Calculated properties

Crystal; Symmetry; Case; experimental value; Theory; Remark; Result
ordered Ga0.5Al0.5P; P-4m2; -1.6% biaxial strain in the (100) plane; -; PBEsol; doubtful; "average high-frequency dielectric constant 9.418; n_avg (long-wavelength limit, mean over directions) 3.069"
cesium sodium indium chloride (Cs2NaInCl6); Fm-3m; -1.6% biaxial strain in the (001) plane; -; PBEsol; -; "average high-frequency dielectric constant 3.012; n_avg (long-wavelength limit, mean over directions) 1.735; birefringence (n_e − n_o) 0.002"
NiNa2O2; Immm; -; -; PBE; doubtful; "average high-frequency dielectric constant 4.821; n_avg (long-wavelength limit, mean over directions) 2.196"
rock-salt lithium chloride; -; -; electronic permittivity 2.7 (rocksalt, long-wavelength electronic), refractive index 1.662 (NaCl type, at 589 nm, 291 K); LDA; -; "average high-frequency dielectric constant 3.188; n_avg (long-wavelength limit, mean over directions) 1.786; birefringence (n_e − n_o) 0.000"
ordered GaP0.5As0.5; Cm; -; -; PBE; doubtful; "average high-frequency dielectric constant 12.64; n_avg (long-wavelength limit, mean over directions) 3.556"
NaI; Fm-3m; -; electronic permittivity 2.91 (NaCl type), refractive index 1.85 (298 K, Tl-activated); AM05; -; "average high-frequency dielectric constant 3.333; n_avg (long-wavelength limit, mean over directions) 1.826; birefringence (n_e − n_o) 0.000"
Zr3Si5C8; P3m1; +1% uniaxial strain along [0001]; -; PBE; doubtful; "average high-frequency dielectric constant 13.29; n_avg (long-wavelength limit, mean over directions) 3.645"
hexagonal lanthana; P-3m1; -; electronic permittivity 4 (from refractive index squared), refractive index 2.03 (at 589 nm); r²SCAN; -; "average high-frequency dielectric constant 4.485; n_avg (long-wavelength limit, mean over directions) 2.118; birefringence (n_e − n_o) -0.024"
CsCl-type lithium bromide; -; -; "LiBr (Fm-3m): electronic permittivity 3.22 (square of refractive index); LiBr (cubic, Fm-3m): refractive index 1.784 (at 589 nm)"; PBEsol; -; "average high-frequency dielectric constant 3.766; n_avg (long-wavelength limit, mean over directions) 1.941; birefringence (n_e − n_o) 0.000"
rock-salt SrSe; Fm-3m; -; electronic permittivity 4.24, refractive index 2.22 (at 589 nm); PBE; -; "average high-frequency dielectric constant 5.183; n_avg (long-wavelength limit, mean over directions) 2.277; birefringence (n_e − n_o) 0.000"
MgCd2SeTe2; Cm; -; -; PBEsol; doubtful; "average high-frequency dielectric constant 7.304; n_avg (long-wavelength limit, mean over directions) 2.703"
ordered ZnTe0.75S0.25; P-43m; -2.4% biaxial strain in the (001) plane, other dimensions held; -; PBEsol; doubtful; average high-frequency dielectric constant 8.458